Relaxed structures from a DFT study of an O vacancy near the interface of orthorhombic Hf0.5Zr0.5O2(100) on amorphous Al2O3

They can include metastable forms and reference structures, such as a clean host or a free molecule. Learned potentials proposed many of the starting structures, and made any amorphous part.

A reaction's end (Al54HHf25O180Zr25, charge +1), relaxed in HSE06:
285
Lattice="11.3069 0 0 0.0483 11.343 0 0 0 24.4208" pbc="T T T"
O 7.112 3.941 0.035
O 6.189 1.564 0.079
O 1.379 3.445 0.15
O 3.64 8.24 0.116
O 7.533 8.729 0.132
O 8.613 6.125 0.169
O 4.72 4.523 0.26
O 10.079 10.103 0.39
O 9.027 2.2 0.527
O 11.127 6.479 0.528
O 1.838 11.027 0.485
Zr 6.539 11.092 0.965
Zr 1.911 1.705 1.116
Zr 8.875 4.257 1.143
Zr 4.157 6.415 1.07
Zr 11.075 8.332 1.226
Hf 1.082 5.1 1.429
Hf 3.133 9.73 1.447
Hf 5.553 3.03 1.455
Hf 7.56 7.239 1.518
Hf 9.921 0.65 1.558
O 3.79 1.809 1.757
O 8.194 11.008 1.965
O 10.655 4.079 2.088
O 1.515 8.612 2.085
O 5.02 10.31 2.138
O 5.92 6.273 2.291
O 9.442 7.941 2.427
O 0.449 1.156 2.484
O 2.812 5.671 2.531
O 7.313 3.424 2.555
O 6.079 1.216 2.711
O 1.646 3.414 2.764
O 8.363 5.684 2.795
O 3.842 8.052 2.756
O 10.57 10.3 2.878
O 0.392 6.419 3.109
O 7.088 8.648 3.069
O 2.648 10.928 3.119
O 9.422 1.792 3.22
O 4.891 3.962 3.19
Zr 4.349 0.625 3.688
Zr 11.166 2.901 3.783
Zr 2.12 7.426 3.82
Zr 8.835 9.654 3.752
Zr 6.611 5.11 3.857
Hf 7.578 1.839 4.087
Hf 3.092 4.084 4.116
Hf 9.899 6.35 4.088
Hf 5.36 8.548 4.107
Hf 0.816 10.894 4.119
O 3.213 2.014 4.597
O 7.773 11.128 4.63
O 10.032 4.337 4.676
O 5.474 6.589 4.746
O 0.978 8.866 4.673
O 4.751 10.347 4.993
O 0.166 1.279 5.123
O 2.427 5.82 5.132
O 9.236 8.09 5.089
O 6.947 3.527 5.182
O 5.821 1.279 5.374
O 1.339 3.539 5.401
O 8.11 5.818 5.383
O 3.582 8.095 5.412
O 10.393 10.357 5.449
O 8.859 2.032 5.831
O 4.357 4.284 5.837
O 11.148 6.572 5.812
O 6.664 8.841 5.791
O 2.135 11.095 5.821
Zr 1.963 1.782 6.409
Zr 8.755 4.074 6.428
Zr 4.232 6.337 6.448
Zr 11.017 8.62 6.425
Zr 6.521 10.883 6.376
Hf 9.982 0.61 6.735
Hf 0.968 5.132 6.737
Hf 7.775 7.403 6.734
Hf 3.253 9.677 6.746
Hf 5.502 2.855 6.751
O 3.786 1.72 7.3
O 10.589 3.985 7.307
O 6.087 6.265 7.276
O 1.54 8.593 7.314
O 8.316 10.825 7.313
O 0.468 1.105 7.724
O 2.733 5.656 7.721
O 5.042 10.205 7.745
O 7.268 3.405 7.761
O 9.533 7.944 7.769
O 6.145 1.144 8.043
O 8.457 5.663 7.997
O 3.898 7.947 8.024
O 10.647 10.199 8.043
O 1.616 3.384 8.058
O 7.175 8.523 8.45
O 9.417 1.766 8.482
O 4.909 3.984 8.484
O 0.39 6.296 8.45
O 2.698 10.803 8.495
Zr 4.394 0.566 9.047
Zr 6.637 5.144 9.027
Zr 2.127 7.374 9.032
Zr 11.12 2.855 9.059
Zr 8.851 9.706 9.094
Hf 0.837 10.806 9.306
Hf 7.616 1.838 9.426
Hf 3.113 3.989 9.38
Hf 9.898 6.381 9.368
Hf 5.399 8.554 9.415
O 5.394 6.526 9.842
O 3.214 1.955 9.945
O 0.951 8.805 9.932
O 10.091 4.36 10.002
O 7.733 11.165 9.983
O 2.462 5.722 10.25
O 0.216 1.187 10.295
O 7.041 3.58 10.347
O 9.313 8.111 10.421
O 4.759 10.319 10.491
O 8.081 5.877 10.553
O 10.322 10.43 10.641
O 5.751 1.336 10.723
O 1.324 3.471 10.728
O 3.539 8.047 10.676
O 6.8 8.893 11.006
O 8.907 2.02 11.164
O 4.375 4.229 11.227
O 11.138 6.61 11.179
O 2.125 10.92 11.192
Zr 1.879 1.551 11.539
Zr 8.632 4.152 11.663
Zr 4.109 6.268 11.652
Zr 11.067 8.755 11.66
Zr 6.519 10.853 11.707
Hf 0.809 5.05 11.895
Hf 7.883 7.413 11.97
Hf 3.391 9.53 12.119
Hf 10.008 0.609 12.186
Hf 5.329 2.722 12.23
O 5.907 6.846 12.345
O 10.457 4.128 12.658
O 2.358 5.926 12.742
O 8.441 10.682 12.718
O 3.414 1.982 12.769
O 1.51 8.538 12.794
O 0.384 1.645 12.93
O 7.102 3.379 12.964
O 8.318 5.706 13.103
O 9.682 8.089 13.136
O 11.123 10.355 13.119
O 6.106 0.907 13.219
O 5.206 9.789 13.171
O 3.816 7.705 13.44
O 7.394 8.255 13.84
O 9.423 1.984 13.912
Al 10.964 2.987 13.95
O 1.365 3.873 13.924
Al 5.628 7.81 13.892
O 2.874 10.443 13.902
O 4.411 3.811 14.136
Al 2.11 7.166 14.055
Al 8.673 9.512 14.09
Al 2.892 2.907 14.198
Al 1.204 9.921 14.203
Al 7.914 2.739 14.372
O 0.316 6.383 14.473
Al 7.68 5.761 14.747
Al 10.186 7.367 14.747
O 5.928 6.096 14.796
Al 6.403 0.339 14.851
Al 4.213 9.954 15.011
Al 4.477 5.182 15.203
O 1.583 8.433 15.295
O 7.784 10.563 15.275
O 8.075 4.158 15.42
Al 0.961 4.972 15.408
O 2.757 5.821 15.368
O 10.035 9.065 15.41
O 6.989 1.826 15.508
O 5.275 8.539 15.489
O 2.367 2.095 15.562
O 10.796 3.888 15.587
O 0.78 10.982 15.648
O 8.928 6.607 15.74
O 5.066 11.324 15.81
Al 1.677 0.899 16.518
O 3.236 9.945 16.531
Al 9.359 4.024 16.649
Al 11.018 9.973 16.595
O 4.452 4.904 16.956
Al 6.129 8.163 16.991
Al 2.206 8.649 16.955
Al 8.219 10.322 16.969
Al 7.325 2.011 17.201
O 1.159 5.238 17.228
O 9.077 2.357 17.256
O 7.863 8.646 17.334
O 6.651 6.479 17.428
Al 2.918 5.669 17.467
O 9.824 10.927 17.453
Al 4.343 11.004 17.492
Al 8.553 6.894 17.673
O 7.322 0.318 17.776
O 0.491 1.409 17.754
O 3.08 7.389 17.778
O 0.71 9.172 17.82
O 2.793 0.631 17.878
O 6.447 3.235 17.941
Al 5.944 4.879 17.913
O 5.347 9.426 17.923
O 8.963 5.092 17.995
Al 10.128 1.244 18.153
O 10.321 7.152 18.276
Al 0.211 5.854 18.604
O 5.061 0.297 19.003
Al 1.647 1.091 19.189
O 3.095 5.352 19.295
Al 0.035 8.337 19.314
Al 6.888 0.105 19.481
O 1.204 7 19.502
Al 4.979 9.231 19.6
O 5.851 4.971 19.678
O 7.965 6.824 19.737
Al 3.045 7.245 19.749
O 10.154 2.078 19.757
O 1.651 2.839 19.771
O 10.828 4.722 19.766
O 3.205 9.209 19.831
O 4.974 7.499 19.889
Al 9.022 5.145 19.957
O 0.532 11.195 19.995
O 8.706 0.149 20.118
O 9.827 8.914 20.147
Al 3.027 3.894 20.245
O 4.426 2.851 20.316
O 8.108 3.698 20.327
Al 4.456 1.099 20.435
O 6.763 1.638 20.38
Al 0.039 3.182 20.395
Al 6.254 3.397 20.443
Al 6.293 6.483 20.36
O 6.383 10.017 20.366
O 2.771 0.549 20.541
Al 8.564 1.962 20.651
Al 2.039 10.239 20.733
Al 10.232 10.607 20.664
O 0.817 8.943 20.982
Al 8.895 7.709 21.139
O 9.319 6.012 21.568
O 3.039 7.182 21.817
O 2.484 4.317 21.937
O 4.994 0.318 21.982
O 0.162 2.768 22.112
O 6.4 6.293 22.103
O 7.741 8.725 22.051
Al 6.327 10.316 22.104
O 6.18 3.557 22.269
O 8.693 2.075 22.427
Al 0.267 8.13 22.425
O 2.771 10.09 22.411
O 10.292 10.574 22.418
O 0.463 6.374 22.468
O 5.301 8.948 22.632
Al 2.123 5.921 22.659
Al 3.597 8.558 22.793
Al 1.737 3.01 22.895
O 9.864 8.003 22.924
Al 3.564 0.183 23.02
Al 6.597 7.809 23.139
Al 7.208 2.503 23.341
Al 10.049 6.017 23.294
O 2.695 1.641 23.373
Al 10.15 2.485 23.429
Al 6.056 5.006 23.418
Al 8.854 9.596 23.401
O 7.431 10.884 23.386
O 10.024 4.244 23.782
Al 0.229 10.697 23.809
O 0.812 8.963 23.85
O 11.154 1.115 24.226
O 2.439 5.879 24.39
O 5.938 6.709 24.367
H 4.361 10.86 24.363

A reaction's end (Al54HHf25O180Zr25, charge +1), relaxed in HSE06:
285
Lattice="11.3069 0 0 0.0483 11.343 0 0 0 24.4208" pbc="T T T"
O 7.142 3.943 0.01
O 6.209 1.589 0.08
O 3.641 8.192 0.125
O 7.441 8.671 0.106
O 1.382 3.417 0.168
O 8.648 6.126 0.179
O 4.715 4.468 0.254
O 9.875 10.091 0.324
O 9.099 2.209 0.529
O 11.175 6.581 0.544
O 1.98 10.985 0.665
Zr 6.474 11.119 0.947
Zr 8.89 4.261 1.147
Zr 4.168 6.362 1.061
Zr 1.986 1.756 1.182
Zr 11.095 8.441 1.241
Hf 1.072 5.129 1.426
Hf 5.595 3.046 1.484
Hf 7.575 7.223 1.517
Hf 3.369 9.674 1.548
Hf 9.902 0.63 1.564
O 3.835 1.839 1.834
O 8.184 10.992 2.002
O 10.672 4.09 2.088
O 1.578 8.587 2.051
O 5.961 6.198 2.246
O 9.479 7.942 2.409
O 5.157 10.24 2.374
O 0.464 1.145 2.453
O 2.817 5.653 2.525
O 7.357 3.42 2.554
O 6.09 1.237 2.72
O 1.669 3.397 2.762
O 8.395 5.682 2.802
O 3.915 7.995 2.766
O 10.63 10.253 2.8
O 0.423 6.381 3.14
O 7.146 8.563 3.118
O 9.447 1.765 3.223
O 4.919 3.971 3.212
O 2.716 10.921 3.15
Zr 8.851 9.657 3.726
Zr 4.393 0.644 3.755
Zr 11.184 2.898 3.782
Zr 2.138 7.422 3.806
Zr 6.634 5.126 3.875
Hf 7.601 1.829 4.091
Hf 3.111 4.09 4.123
Hf 9.92 6.349 4.092
Hf 5.397 8.607 4.136
Hf 0.859 10.888 4.101
O 3.232 2.027 4.626
O 0.989 8.861 4.649
O 7.771 11.11 4.643
O 10.049 4.327 4.675
O 5.504 6.609 4.73
O 0.2 1.278 5.103
O 2.455 5.825 5.129
O 9.256 8.094 5.086
O 4.75 10.372 5.092
O 6.971 3.524 5.177
O 5.845 1.287 5.383
O 1.353 3.546 5.399
O 8.139 5.817 5.392
O 3.601 8.11 5.399
O 10.409 10.367 5.404
O 8.882 2.024 5.826
O 4.382 4.296 5.838
O 11.165 6.574 5.82
O 6.673 8.849 5.819
O 2.135 11.088 5.825
Zr 1.976 1.784 6.415
Zr 8.773 4.071 6.431
Zr 4.252 6.353 6.436
Zr 11.031 8.626 6.411
Zr 6.538 10.892 6.41
Hf 10.004 0.604 6.728
Hf 0.986 5.136 6.739
Hf 7.796 7.402 6.738
Hf 5.515 2.866 6.757
Hf 3.28 9.683 6.755
O 3.803 1.716 7.306
O 10.607 3.985 7.308
O 6.105 6.26 7.27
O 1.555 8.587 7.302
O 8.344 10.824 7.318
O 0.478 1.108 7.718
O 2.753 5.661 7.712
O 7.282 3.405 7.754
O 9.555 7.946 7.766
O 5.069 10.199 7.788
O 6.162 1.143 8.044
O 8.473 5.663 8
O 3.916 7.948 8.016
O 10.67 10.198 8.023
O 1.634 3.382 8.059
O 9.43 1.766 8.477
O 4.922 3.977 8.49
O 0.406 6.285 8.457
O 7.195 8.513 8.46
O 2.712 10.806 8.496
Zr 6.65 5.146 9.027
Zr 2.143 7.37 9.025
Zr 4.411 0.568 9.06
Zr 11.132 2.854 9.058
Zr 8.872 9.702 9.093
Hf 0.851 10.798 9.304
Hf 7.634 1.832 9.429
Hf 3.127 3.984 9.387
Hf 9.912 6.376 9.372
Hf 5.412 8.557 9.421
O 5.404 6.522 9.84
O 0.955 8.796 9.924
O 3.224 1.951 9.957
O 10.102 4.354 10.007
O 7.735 11.154 9.982
O 2.478 5.719 10.243
O 0.227 1.181 10.287
O 7.065 3.579 10.332
O 9.318 8.105 10.418
O 4.762 10.32 10.506
O 8.091 5.872 10.556
O 10.328 10.425 10.63
O 5.76 1.339 10.727
O 1.33 3.467 10.73
O 3.547 8.046 10.671
O 6.798 8.885 11.015
O 8.912 2.009 11.164
O 4.381 4.218 11.238
O 11.142 6.601 11.183
O 2.126 10.911 11.192
Zr 1.878 1.541 11.54
Zr 8.63 4.145 11.664
Zr 4.109 6.263 11.652
Zr 11.068 8.744 11.656
Zr 6.521 10.847 11.71
Hf 0.802 5.035 11.905
Hf 7.88 7.401 11.974
Hf 3.393 9.522 12.127
Hf 10.007 0.598 12.19
Hf 5.311 2.705 12.252
O 5.904 6.835 12.351
O 10.449 4.114 12.667
O 2.356 5.917 12.737
O 8.441 10.675 12.716
O 3.398 1.966 12.791
O 1.507 8.525 12.79
O 0.383 1.637 12.93
O 7.096 3.364 12.963
O 8.309 5.69 13.111
O 9.672 8.075 13.12
O 11.123 10.344 13.107
O 6.082 0.893 13.218
O 5.203 9.777 13.183
O 3.812 7.695 13.439
O 7.385 8.242 13.84
O 9.423 1.965 13.914
O 1.352 3.877 13.918
Al 5.622 7.801 13.9
O 2.865 10.43 13.906
Al 10.963 2.972 13.959
Al 2.101 7.155 14.053
Al 8.657 9.501 14.089
Al 2.864 2.893 14.216
O 4.39 3.787 14.161
Al 1.194 9.911 14.202
Al 7.916 2.725 14.368
O 0.3 6.367 14.471
Al 10.166 7.351 14.734
Al 7.671 5.732 14.757
O 5.918 6.073 14.801
Al 6.37 0.328 14.854
Al 4.195 9.941 15.026
Al 4.456 5.174 15.207
O 1.569 8.422 15.29
O 7.745 10.544 15.259
O 8.087 4.13 15.435
Al 0.947 4.963 15.416
O 2.742 5.823 15.368
O 10.017 9.049 15.385
O 6.97 1.82 15.488
O 5.256 8.522 15.502
O 2.276 2.115 15.579
O 10.796 3.857 15.605
O 0.751 10.974 15.636
O 8.908 6.602 15.736
O 5.029 11.328 15.814
Al 1.586 0.913 16.534
O 3.216 9.933 16.54
Al 10.975 9.972 16.578
Al 9.365 3.962 16.682
Al 2.176 8.647 16.949
O 4.422 4.902 16.963
Al 6.093 8.149 17.016
Al 8.159 10.304 16.957
Al 7.291 1.999 17.182
O 1.15 5.25 17.235
O 9.036 2.316 17.322
O 7.827 8.626 17.332
O 6.632 6.457 17.435
O 9.761 10.886 17.422
Al 2.902 5.682 17.482
Al 4.293 11.012 17.502
O 7.209 0.296 17.716
Al 8.546 6.876 17.652
O 0.384 1.35 17.786
O 3.057 7.404 17.796
O 0.685 9.186 17.808
O 2.73 0.635 17.869
O 6.408 3.213 17.937
Al 5.917 4.861 17.908
O 5.319 9.431 17.942
O 8.979 5.076 17.995
Al 10.017 1.158 18.294
O 10.316 7.154 18.256
Al 0.208 5.872 18.61
O 4.991 0.294 19.044
Al 1.569 1.087 19.183
O 3.068 5.37 19.314
Al 11.326 8.354 19.293
Al 6.822 0.146 19.433
O 1.187 7.036 19.52
Al 4.983 9.246 19.631
O 1.646 2.858 19.741
O 5.799 4.95 19.668
O 7.96 6.794 19.73
O 8.78 0.259 19.82
O 10.174 2.173 19.818
O 10.842 4.766 19.8
Al 3.036 7.269 19.771
O 4.972 7.502 19.874
O 3.209 9.227 19.923
Al 9.024 5.15 19.951
O 0.449 11.199 20.013
O 9.791 8.895 20.099
Al 3.024 3.892 20.235
O 4.407 2.826 20.317
O 8.068 3.737 20.325
Al 6.277 6.459 20.335
O 6.802 1.636 20.382
Al 0.076 3.235 20.435
Al 6.224 3.379 20.43
O 6.421 10.051 20.364
O 2.672 0.568 20.533
Al 4.344 1.079 20.475
Al 10.139 10.593 20.542
Al 8.574 2.032 20.629
Al 2.038 10.273 20.827
O 0.783 8.991 21.02
Al 8.889 7.684 21.127
O 9.319 6 21.575
O 3.005 7.199 21.836
O 2.506 4.286 21.949
O 4.969 0.329 21.981
O 7.692 8.637 22.03
O 0.223 2.763 22.144
O 6.363 6.234 22.071
Al 6.242 10.327 22.102
O 6.152 3.524 22.259
O 9.904 10.59 22.267
O 8.709 2.095 22.417
Al 0.27 8.126 22.434
O 0.475 6.383 22.495
O 5.267 8.893 22.53
O 2.8 10.162 22.527
Al 2.132 5.896 22.658
Al 3.579 8.58 22.815
Al 1.811 2.949 22.93
O 9.858 8.007 22.895
Al 6.525 7.749 23.096
Al 3.817 0.133 23.345
Al 7.206 2.51 23.312
Al 10.049 6.034 23.296
Al 10.181 2.507 23.422
Al 6.033 4.969 23.4
Al 8.671 9.514 23.375
O 7.34 10.85 23.387
O 2.762 1.586 23.491
Al 11.044 10.703 23.559
O 10.07 4.265 23.791
O 0.695 9.201 23.772
O 11.132 1.01 24.142
H 1.917 10.61 24.19
O 5.911 6.647 24.332
O 2.445 5.838 24.383
